Crystal, Symmetry, System, Method, Result, expt.
orthorhombic nickel germanide (001), Pnma, 8.6 Å film, MACE-MPA-0 (machine-learned potential), surface energy per unit area 1.24 J m⁻², -
cubic diamond (carbon), -, "(110) facet, 15.1 Å film, hydrogen-capped", DFT-PBEsol, theoretical band-gap energy 2.02 eV, "bulk C (diamond, Fd-3m): band gap = 5.33 eV"